rutile stannic oxide in P4₂/mnm, substitutional molybdenum on the tin site, charge 0, spin 1, about C2h symmetry, nucleus: Sn with 6 O at 2.05 to 2.07 Å, 3.72 Å from the atom with the most spin, mean of 2 alike by PBEsol on HSE06 geometries (remark: not a gapped ground state in this method; the isotropic part lacks core polarization) → ¹¹⁹Sn isotropic hyperfine parameter -203 MHz, anisotropic part (A∥ − a)/2 of the ¹¹⁹Sn hyperfine interaction -1.96 MHz